Computed values

Compound  Space group  Functional  Result
ordered Mg0.125Hg0.25Zn0.625Se  P3m1  PET-OMAD-S+D3(BJ) (machine-learned potential)  Voigt–Reuss–Hill shear modulus 20.47 GPa; Hill-averaged Young's modulus 55.22 GPa; elastic stiffness constant C11 87.15 GPa; elastic stiffness constant C12 48.82 GPa; elastic stiffness constant C13 42.12 GPa; elastic stiffness constant C33 107.6 GPa
Al2BPAs2  P3m1  MACE-MPA-0 (machine-learned potential)  Voigt–Reuss–Hill shear modulus 26.88 GPa; Hill-averaged Young's modulus 72.95 GPa; elastic stiffness constant C11 106.4 GPa; elastic stiffness constant C12 66.89 GPa; elastic stiffness constant C13 64.01 GPa; elastic stiffness constant C33 178.1 GPa
ordered CsBa0.5Sr0.5Cl3  P4/m  GGA-PBEsol  Voigt–Reuss–Hill shear modulus 8.14 GPa; Hill-averaged Young's modulus 21.53 GPa; max. Γ phonon freq. (computed cell) 227.6 cm^-1; νH 0.323; longitudinal acoustic velocity (polycrystalline average) 3.116 km s⁻¹; shear sound speed (polycrystalline) 1.592 km s⁻¹
V3Ta2TiC6  P4mm  SevenNet-0 (machine-learned potential)  Voigt–Reuss–Hill shear modulus 89.93 GPa; Hill-averaged Young's modulus 245.8 GPa; elastic stiffness constant C11 417.1 GPa; elastic stiffness constant C12 289.4 GPa; elastic stiffness constant C13 194.0 GPa; elastic stiffness constant C33 587.0 GPa
Rh2CuSi  P4/mmm  MACE-MPA-0 (machine-learned potential)  Voigt–Reuss–Hill shear modulus 74.16 GPa; Hill-averaged Young's modulus 198.6 GPa; elastic stiffness constant C11 310.9 GPa; elastic stiffness constant C12 170.1 GPa; elastic stiffness constant C13 170.6 GPa; elastic stiffness constant C33 228.5 GPa
calcium magnesium silicide  F-43m  PET-OMAD-S (machine-learned potential)  Voigt–Reuss–Hill shear modulus 27.41 GPa; Hill-averaged Young's modulus 68.15 GPa; elastic stiffness constant C11 94.09 GPa; elastic stiffness constant C12 19.31 GPa; elastic stiffness constant C44 22.22 GPa; νH 0.243
LiZnNO4  I-4  SevenNet-l3i5+D3(BJ) (machine-learned potential)  Voigt–Reuss–Hill shear modulus 26.61 GPa; Hill-averaged Young's modulus 71.23 GPa; elastic stiffness constant C11 117.7 GPa; elastic stiffness constant C12 49.58 GPa; elastic stiffness constant C13 61.18 GPa; elastic stiffness constant C33 86.52 GPa
AuCu3In2  Amm2  MACE-MPA-0 (machine-learned potential)  Voigt–Reuss–Hill shear modulus 23.41 GPa; Hill-averaged Young's modulus 64.96 GPa; νH 0.388; longitudinal acoustic velocity (polycrystalline average) 3.498 km s⁻¹; shear sound speed (polycrystalline) 1.499 km s⁻¹; Debye temperature (elastic) 198.5 K
HfTiMoAu  P4mm  MACE-MPA-0 (machine-learned potential)  Voigt–Reuss–Hill shear modulus 56.55 GPa; Hill-averaged Young's modulus 150.0 GPa; elastic stiffness constant C11 254.1 GPa; elastic stiffness constant C12 104.2 GPa; elastic stiffness constant C13 108.6 GPa; elastic stiffness constant C33 170.5 GPa
BaTiN2  P4/nmm  PET-OMAD-S (machine-learned potential)  Voigt–Reuss–Hill shear modulus 48.67 GPa; Hill-averaged Young's modulus 126.7 GPa; elastic stiffness constant C11 173.9 GPa; elastic stiffness constant C12 135.3 GPa; elastic stiffness constant C13 63.91 GPa; elastic stiffness constant C33 128.9 GPa
LaYTl2S4  P2/m  MACE-MPA-0 (machine-learned potential)  Voigt–Reuss–Hill shear modulus 21.95 GPa; Hill-averaged Young's modulus 55.45 GPa; νH 0.263; longitudinal acoustic velocity (polycrystalline average) 3.488 km s⁻¹; shear sound speed (polycrystalline) 1.978 km s⁻¹; Debye temperature (elastic) 214.9 K
Ti4CoNi7  P2/m  PET-OMat-S (machine-learned potential)  Voigt–Reuss–Hill shear modulus 90.39 GPa; Hill-averaged Young's modulus 233.4 GPa; max. Γ phonon freq. (computed cell) 408.0 cm^-1; νH 0.291; longitudinal acoustic velocity (polycrystalline average) 6.455 km s⁻¹; shear sound speed (polycrystalline) 3.504 km s⁻¹